interstitial O impurity in the Σ23 (5 -14 3)/(-5 -13 6) asymmetric boundary of bcc Mo, misorientation angle 40.5°, site ranked 82 of 86 from the most stable by a learned potential, 0.66 solute atoms per nm² by RPBE (remark: not checked against measurements) => E_seg relative to the most stable site in bulk Mo (negative if bound) -0.33 eV